First-principles data

Crystal, Space group, Case, Functional, Remark, Result
CdGeN2, I-42d, native germanium interstitial (Ge_i), hybrid DFT (HSE06), further charges may be stable, (+2/+4) CTL above the VBM 0.95 eV; (+2/+4) CTL below the CBM 1.08 eV; (+1/+2) CTL above the VBM 1.96 eV; (+1/+2) CTL below the CBM 0.06 eV; (0/+1) CTL above the VBM 2.01 eV; (0/+1) CTL below the CBM 0.02 eV
Li8PbO6, R-3, Li on Pb's site, r2SCAN with HSE06 band edges, -, (−3/−2) CTL above the VBM 2.67 eV; (−3/−2) CTL below the CBM 1.41 eV
zinc-blende InP, F-43m, cadmium–zinc defect pair (Cd_In–Zn_In), hybrid DFT (HSE06), the host may rearrange around Cd_In–Zn_In(0), total magnetic moment in charge state 0 0 μB
Ag2CdSiSe4, I-42m, "silver antisite on the cadmium site (Ag_Cd), at the chemical potential limit most favorable to the defect", r2SCAN+rVV10 with HSE06 band edges, further charges may be stable, energy of formation for net charge -1 with the electron chemical potential at the VBM 0.71 eV
intermetallic Sc8Ru2Ga, Imm2, "(010) facet, half a layer of Sc2Ga termination above Sc", DFT (r2SCAN), -, mean of the two principal surface stresses (tension positive) 1.4 N/m
copper indium tungsten oxide (CuInW2O8), C2/c, "oxygen vacancy defect (Vac_O), crystallographic site 8f, atomic coordinates (0.13, 0.32, 0.1)", DD-RSH-CAM, further charges may be stable, (+1/+2) CTL above the VBM 0.70 eV; (+1/+2) CTL below the CBM 1.82 eV; (0/+1) CTL above the VBM 1.54 eV; (0/+1) CTL below the CBM 0.97 eV
vanadium hydride (VH2), I4/mmm, -, DFT (r2SCAN), -, formation energy -0.28 eV atom⁻¹
praseodymium titanium antimonide (Pr3TiSb5), P63/mcm, "(10-11) facet, half a layer of TiSb2 termination above Pr", r2SCAN+rVV10, -, γ_surf 0.97 J m-2